Simulation summary

rev-vdW-DF2 predicts that C6H6 adsorbed on Rh(111) (remark: some starts fell apart, so it may be short-lived) has a shortest adsorbate-to-substrate C–Rh bond distance of 2.17 Å and a largest C-C bond length inside the adsorbate of 1.46 Å.

rev-vdW-DF2 predicts that CH$_3$CH$_2$CHC adsorbed on the Al/Rh termination of RhAl(110) has a shortest adsorbate-to-substrate C–Rh bond distance of 2.07 Å, a shortest adsorbate-to-substrate C–Al bond distance of 2.10 Å and a largest C-C bond length inside the adsorbate of 1.53 Å.